{"compound": "InSb3Te6", "space_group": "Cm", "system": "neutral tellurium-site vacancy (site 5 of 6), cell size N_atoms = 30", "method": "PBE+D3", "DOS near EF (about ±0.4 eV) [states/eV per atom]": 0.305}
{"compound": "Mo-Ga-Al compound Mo6GaAl", "space_group": "Pm-3", "method": "PBEsol", "DOS near EF (about ±0.4 eV) [states/eV per atom]": 0.438}
{"compound": "Co-Cu compound Co3Cu", "space_group": "Pm-3m", "method": "AM05", "DOS near EF (about ±0.4 eV) [states/eV per atom]": 1.246, "spin polarization around the Fermi energy [%]": -72.54, "maximum local spin moment [Bohr magnetons]": 1.702}
{"compound": "Ba-Pt compound BaPt5", "space_group": "P6/mmm", "system": "silver atom occupying a platinum lattice site (6-fold site), x_Ag = 10%", "method": "SCAN", "remark": "doubtful: the average over energy may be far from the value at the Fermi level itself, and can even change the other way", "DOS near EF (about ±0.4 eV) [states/eV per atom]": 0.557}